harmonic transition-state theory on r2SCAN+rVV10//rev-vdW-DF2 gives the reaction SiCl3F* → SiCl3* + F* on Ni/Si-terminated NiSi(111) (remark: the same calculation in rev-vdW-DF2 missed its lab check on barriers; the path may rise further; only an estimate, as no saddle converged) a base-10 logarithm of the forward reaction rate constant in s⁻¹ at 200 °C of 0.7, a base-10 logarithm of the forward reaction rate constant in s⁻¹ at 300 °C of 2.7, a base-10 logarithm of the forward reaction rate constant in s⁻¹ at 400 °C of 4.1, a log10 of the reverse rate constant in s⁻¹ at 300 °C, per site at unit coverages of -9.3 and a log10 of the reactive sticking probability at 300 °C of -10.1.